Calculated properties

aqueous cleavage of the Si-O bond of Si(OH)F2-OH by HF2⁻ with NH4⁺, reactants plus 3 explicit H2O, preformed etchant complex conc. 1 M, associative mechanism
functional: r2SCAN-D4/SMD//B3LYP-D4
remark: this method missed its lab check
maximum Gibbs energy rise from the reactants or any minimum to a later transition state at 25 °C: 35.5 kJ mol⁻¹
log10(k$_{Eyring}$/s⁻¹) per bond at 25 °C with 1 mol/L pre-associated etchant: 6.6

the aqueous cleavage of the Ge-O bond of Ge(OH)3-OGe(OH)3 (a cluster model of GeO2) by HF, 1 further explicit water, etchant at 1 mol/L, associative path
functional: PBE0-D3(BJ)/SMD//B3LYP-D4
remark: this method missed its lab check
maximum Gibbs energy rise from the reactants or any minimum to a later transition state at 25 °C: 37.5 kJ mol⁻¹
log10 of the Eyring rate constant per bond (s⁻¹) at 25 °C and 1 M etchant: 6.2

acid hydrolysis of the Ti–O bond in the TiO$_{2}$ cluster model Ti(OH)$_{3}$-OTi(OH)$_{3}$ by aqueous H$_{3}$O⁺, explicit solvation by 4 extra waters, 1 molar etchant, hydrolytic mechanism
functional: ωB97M-V/SMD//B3LYP-D4
remark: this method missed its lab check; the metal has fewer neighbors than in many solids, so may react far more easily than its film; the metal may hold too few waters; ωB97M-V's barriers on metals are below measured ones; forms with a further bridge, which can be much lower, were left out
maximum Gibbs energy rise from the reactants or any minimum to a later transition state at 25 °C: 51.0 kJ mol⁻¹
log10 of the Eyring rate constant per bond (s⁻¹) at 25 °C and 1 M etchant: 3.9

aqueous cleavage of the Si-Si bond of SiH(OSiH3)2-SiH3 (a cluster model of silicon's native oxide) by water (helped by H3PO4), extra explicit waters: 3, etchant: 1 M, mechanism: associative
functional: LC-ωPBE-D3(BJ)/SMD//B3LYP-D4
remark: this method missed its lab check
maximum Gibbs energy rise from the reactants or any minimum to a later transition state at 25 °C: 119.3 kJ mol⁻¹
log10 of the Eyring rate constant per bond (s⁻¹) at 25 °C and 1 M etchant: -8.1

the aqueous cleavage of the Sn-O bond of Sn(OH)2F-OSn(OH)3 (a cluster model of SnO2) by H2O2 (keeping its O-O bond), 3 further explicit waters, etchant at 1 mol/L, an alternative to the lowest path found, a path on which the metal first binds the new group
functional: ωB97M-V/SMD//B3LYP-D4
remark: this method missed its lab check; the metal has fewer neighbors than in many solids, so may react far more easily than its film; the metal may hold too few waters; ωB97M-V's barriers on metals are below measured ones; forms with a further bridge, which can be much lower, were left out
maximum Gibbs energy rise from the reactants or any minimum to a later transition state at 25 °C: 63.7 kJ mol⁻¹

aqueous Ga(OH)$_{2}$(H$_{2}$O)-AsH$_{2}$ + HF reaction (Ga–As cleavage, GaAs cluster model), no additional explicit H2O molecules, 1 mol/L etchant, path in which the incoming group first binds to the metal
functional: PBE0-D3(BJ)/SMD//B3LYP-D4
remark: this method missed its lab check; the metal has fewer neighbors than in many solids, so may react far more easily than its film; the metal may hold too few waters; ωB97M-V's barriers on metals are below measured ones
maximum Gibbs energy rise from the reactants or any minimum to a later transition state at 25 °C: 77.5 kJ mol⁻¹
log10 of the Eyring rate constant per bond (s⁻¹) at 25 °C and 1 M etchant: -0.8

NH$_{3}$-facilitated water attack on cluster-modeled SiCN (Si(CH$_{3}$)(OH)$_{2}$-NHSiH$_{3}$) with Si-N bond rupture in an aqueous medium, extra explicit waters: 3, etchant: 1 M, mechanism: associative
functional: PBE0-D3(BJ)/SMD//B3LYP-D4
remark: this method missed its lab check; ωB97M-V's Si-N barriers are far below those from measured etch rates
maximum Gibbs energy rise from the reactants or any minimum to a later transition state at 25 °C: 74.8 kJ mol⁻¹
log10 of the Eyring rate constant per bond (s⁻¹) at 25 °C and 1 M etchant: -0.3

Si–O scission (cluster: Si(CH$_{3}$)(OH)$_{2}$-OSiH$_{3}$, model for: low-k SiCOH, etchant: aq. F⁻), extra explicit waters: 6, etchant: 1 M, mechanism: associative
functional: ωB97M-V/C-PCM//B3LYP-D4
remark: this method missed its lab check
maximum Gibbs energy rise from the reactants or any minimum to a later transition state at 25 °C: 54.7 kJ mol⁻¹
log10 of the Eyring rate constant per bond (s⁻¹) at 25 °C and 1 M etchant: 3.2

aqueous Si(SiH$_{3}$)$_{2}$F-SiH$_{3}$ + H2O reaction assisted by NH$_{3}$ (Si–Si cleavage in a cluster model of silicon), 3 extra explicit H2O, [etchant] = 1 M, associative alternative to the lowest pathway found
functional: PBE0-D3(BJ)/SMD//B3LYP-D4
remark: this method missed its lab check
maximum Gibbs energy rise from the reactants or any minimum to a later transition state at 25 °C: 59.4 kJ mol⁻¹

acid hydrolysis of the Si–Ge bond in the SiGe cluster model SiH(GeH$_{3}$)$_{2}$-GeH$_{3}$ by aqueous H$_{3}$O⁺, microsolvated by 3 additional H2O, c(etchant) = 1 mol/L, direct path without an adduct
functional: LC-ωPBE-D3(BJ)/SMD//B3LYP-D4
remark: this method missed its lab check; probably too high, as the hydronium must stay beside the bond; ωB97M-V's barriers for Ge and SiGe are far above those from measured etch rates
maximum Gibbs energy rise from the reactants or any minimum to a later transition state at 25 °C: 183.9 kJ mol⁻¹
log10 of the Eyring rate constant per bond (s⁻¹) at 25 °C and 1 M etchant: -19.4

oxidation of the silicon–hydrogen bond of SiF$_{3}$-H with H$_{2}$SO$_{5}$ in aqueous medium, extra explicit H2O: 3, etchant: 1 M and preassociated, oxidation: multistep
functional: ωB97M-V/SMD//B3LYP-D4
remark: this method missed its lab check
maximum Gibbs energy rise from the reactants or any minimum to a later transition state at 25 °C: 103.5 kJ mol⁻¹
log10(k$_{Eyring}$/s⁻¹) per bond at 25 °C with 1 mol/L pre-associated etchant: -5.3

cleavage of the Si–N bond of the silicon nitride cluster model SiF$_{3}$-N(SiH$_{3}$)$_{2}$ by H$_{3}$PO$_{4}$ in aqueous solution, 2 extra explicit H2O, [etchant] = 1 M, associative alternative to the lowest pathway found
functional: r2SCAN-D4/SMD//B3LYP-D4
remark: this method missed its lab check; ωB97M-V's Si-N barriers are far below those from measured etch rates
maximum Gibbs energy rise from the reactants or any minimum to a later transition state at 25 °C: 30.2 kJ mol⁻¹

neutral Si–Ge bond hydrolysis in Si(OH)$_{3}$–Ge(GeH$_{3}$)$_{3}$ (SiGe cluster model) in water, in pure water, 3 extra waters treated explicitly, associative pathway other than the most favorable one found
functional: PBE0-D3(BJ)/SMD//B3LYP-D4
remark: this method missed its lab check; ωB97M-V's barriers for Ge and SiGe are far above those from measured etch rates
maximum Gibbs energy rise from the reactants or any minimum to a later transition state at 25 °C: 66.6 kJ mol⁻¹

breaking by HF in the presence of H$_{3}$O⁺, in water, of the Si-Si bond of an edge SiHF-Si on a ten-atom silicon cage capped with H (a (100)-face cluster model of silicon), reactants plus 3 explicit H2O, preformed etchant complex conc. 1 M, associative mechanism
functional: PBE0-D3(BJ)/SMD//B3LYP-D4
remark: this method missed its lab check; B3LYP-D4 and ωB97M-V disagree, so the saddle may be misplaced
maximum Gibbs energy rise from the reactants or any minimum to a later transition state at 25 °C: 108.7 kJ mol⁻¹
log10(k$_{Eyring}$/s⁻¹) per bond at 25 °C with 1 mol/L pre-associated etchant: -6.2

neutral Si–Ge bond hydrolysis in Si(GeH$_{3}$)(OH)$_{2}$–GeH$_{3}$ (SiGe cluster model) in water, competing direct path, no adduct formed, not the lowest path found, 6 extra explicit waters, pure water
functional: PBE0-D3(BJ)/SMD//B3LYP-D4
remark: this method missed its lab check; ωB97M-V's barriers for Ge and SiGe are far above those from measured etch rates
maximum Gibbs energy rise from the reactants or any minimum to a later transition state at 25 °C: 68.9 kJ mol⁻¹

GeH$_{2}$(OH)-SiH$_{3}$ + HF$_{2}$⁻ + NH$_{4}$⁺ reaction (aqueous, Ge-Si cleavage, SiGe cluster model), extra explicit H2O: 3, etchant: 1 mol/L, preassociated, pathway: direct, no adduct
functional: PBE0-D3(BJ)/SMD//B3LYP-D4
remark: this method missed its lab check; ωB97M-V's barriers for Ge and SiGe are far above those from measured etch rates
maximum Gibbs energy rise from the reactants or any minimum to a later transition state at 25 °C: 147.6 kJ mol⁻¹
log10(k$_{Eyring}$/s⁻¹) per bond at 25 °C with 1 mol/L pre-associated etchant: -13.1